Calculated properties

Within GGA-PBEsol, the lanthanum bismuth telluride La2BiTe in R-3m, no. 166 is found to have a lowest zone-center optical phonon frequency (negative if imaginary) of 96.38 cm⁻¹. Within MACE-MPA-0 (machine-learned potential), a Cr dopant on a Nb site in tantalum niobium tungsten carbide Ta2NbWC3 in R3m, no. 160 (sublattice concentration 1/4) is found to have a substitution energy E_sub of 1.36 eV. Within r²SCAN+D3(BJ)-ATM, the (0 1 0) facet of Ta-Pt compound Ta5Pt in Cmmm, no. 65 (film 6.7 angstroms in thickness) is found to have a work function of 4.70 eV. Within GGA-PBEsol, the (1 1 0) facet of barium palladium germanide Ba3Pd2Ge4 in C2/m, no. 12 (film 7.9 angstroms in thickness) is found to have a density of electronic states g(E) within roughly 0.2 eV on either side of the Fermi level of 0.674 states/eV per atom. Within GGA-PBEsol, a neutral Rh-on-Ir antisite defect in Mg-Ir-Rh-Sn compound Mg3Ir2RhSn3 in P-62m, no. 189 (pure-element reservoirs, 27-atom supercell) is found to have an E_f of -0.34 eV. Within HSEsol, the Mg2Zn3SSe4 (0 1 0) surface in Cm, no. 8 (film 4.0 angstroms in thickness) is found to have a CBM depth below vacuum of 3.04 eV. Zr2VSe6 in R-3 was studied in r²SCAN+D3(BJ)+SOC, where its magnetic moment equals 0.13 Bohr magnetons per atom. Within PET-OMAD-S (machine-learned potential), a neutral Sn-on-Cu antisite defect in copper tin oxide Cu6SnO8 in Fm-3m, no. 225 (pure-element reservoirs, 30-atom supercell) is found to have an E_f of -0.80 eV. A Si dopant on an As site in strontium arsenide Sr5As3 in P6_3/mcm, no. 193 (sublattice concentration 1/12) was studied in DFT-LDA, where its density of electronic states g(E) within roughly 0.4 eV on either side of the Fermi level equals 0.233 states/eV per atom. Within HSEsol, the (10-11) facet of magnesium zinc nitride MgZn2N2 in P-3m1, no. 164 (film 7.7 angstroms in thickness) (remark: doubtful: it includes the strain energy of another functional's geometry) is found to have a surface formation energy of 1.21 J/m2. the Ca-Pd-Au-Zn compound Ca8PdAu5Zn2 in Fmm2, no. 42 was studied in r²SCAN, where its density of electronic states g(E) within roughly 0.4 eV on either side of the Fermi level equals 0.530 states/eV per atom and its mixing energy relative to Ca4Au3Zn and Ca4Pd3Zn in the Pmm2 structure equals -0.659 meV per atom. Within DFT-LDA, a neutral Br vacancy defect (next to 3 Ca) in a sheet of calcium manganese bromide Ca2MnBr6 (27-atom host supercell) (remark: doubtful) is found to have a valence band maximum below the vacuum level of 3.99 eV. Within r²SCAN+rVV10, a two-dimensional structure of TiSn3S3Se5 in Pm, no. 6 (2 monolayers) (remark: doubtful) is found to have a valence band maximum below the vacuum level of 6.38 eV. Mn3SiGe in R-3m, no. 166 was studied in SCAN+rVV10, where its calculated bandgap equals 0.00 eV. Within MS1, a neutral Ga-on-As antisite (site 1 of 2) in Ga6NP3As2 in Pm (24-atom cell) is found to have a calculated E_gap (HOMO-LUMO) of 0.000 eV. Within r²SCAN, the Ca-Ga-Al compound Ca2GaAl2 in C2/m, no. 12 is found to have a density of electronic states g(E) within roughly 0.2 eV on either side of the Fermi level of 0.409 states/eV per atom. Within r²SCAN, the indium copper iron selenide InCuFe2Se4 in I-42m, no. 121 is found to have a largest atomic spin magnetic moment of 3.336 Bohr magnetons. Within HSE06+D3(BJ), Sb substituting for Te (site 1 of 3) in a sheet of Pt4S2Se3Te3 (1 in 6) is found to have a calculated E_gap (HOMO-LUMO) of 0.000 eV. Within GGA-PBEsol, an O dopant on a N site (site 5 of 5) in indium gallium nitride In4GaN5 in R3m, no. 160 (sublattice concentration 1/15) is found to have a substitution energy E_sub of -2.30 eV. Zn6GeO8 in Fm-3m, no. 225 was studied in GGA-PBEsol, where its volume equals 10.3 Å3/atom. CaNi4Ge6 in I-42m was studied in GGA-PBEsol, where its incompressibility equals 115 GPa. A neutral F vacancy defect (site 1 of 3) in magnesium gold fluoride MgAuF5 in P-1, no. 2 (pure-element reservoirs, 28-atom supercell) was studied in SevenNet-0 (machine-learned potential), where its E_f equals 2.00 eV. Within r²SCAN+SOC, the B2 ThSe (1 1 0) surface (film 10.2 angstroms in thickness) is found to have a surface formation energy of 1.09 J/m2. Within HSE, a neutral Y vacancy defect in yttrium rhodium silicide YRh4Si2 in P4_2/mnm, no. 136 (pure-element reservoirs, 28-atom supercell) (remark: doubtful: it includes the strain energy of another functional's geometry) is found to have an E_f of 5.13 eV. A neutral Au vacancy defect in Au-Ag compound AuAg in P-3m1, no. 164 (Au-rich limit, 36-atom supercell) was studied in HSE (remark: doubtful: it includes the strain energy of another functional's geometry), where its E_f equals 0.56 eV. Within DFT-LDA, the (10-10) facet of yttrium aluminum telluride Y6AlTe2 in P-62m, no. 189 (film 7.1 angstroms in thickness) is found to have a density of electronic states g(E) within roughly 0.2 eV on either side of the Fermi level of 1.265 states/eV per atom. Within PBEsol+SOC, the L21 TmPd2Sn (1 1 0) surface (film 4.7 angstroms in thickness) is found to have a density of electronic states g(E) within roughly 0.2 eV on either side of the Fermi level of 2.694 states/eV per atom, a largest atomic spin magnetic moment of 1.113 Bohr magnetons and a maximum absolute site-resolved orbital moment m_orb of 2.110 Bohr magnetons. Within r²SCAN, the Ba-Zn-Al compound Ba4Zn3Al in Pmm2, no. 25 is found to have a density of electronic states g(E) within roughly 0.4 eV on either side of the Fermi level of 0.793 states/eV per atom. Within r²SCAN+rVV10, TiAu2Al in P4/mmm is found to have a calculated bandgap of 0.00 eV. B substituting for C (next to 3 Ta and 3 W) in TaWMo2C4 in P3m1 (1 in 16) was studied in r²SCAN, where its cell parameter a equals 2.945 Å, its length of lattice vector c equals 11.39 Å, its average nearest-neighbor distance at the 6-coordinate dopant site equals 2.244 Å and its relative change in volume per atom equals 0.620 %. Within GGA-PBEsol, the (1 1 1) facet of barium magnesium hydride Ba2MgH6 in Fm-3m, no. 225 (film 13.8 angstroms in thickness) is found to have a valence band maximum below the vacuum level of 3.72 eV. A Hg dopant on a Zn site in Mg-La-Zn compound Mg2LaZn3 in P6/mmm, no. 191 (sublattice concentration 1/18) was studied in r²SCAN, where its substitution energy E_sub equals -0.26 eV.